First-principles data

Q: What does PBE+D3(BJ) give for HfTaSe4 [P2/m, No. 10] ((100)-plane biaxial strain: +2.4%) (remark: without LO-TO splitting)?
A: The top optical phonon is 234 cm-1.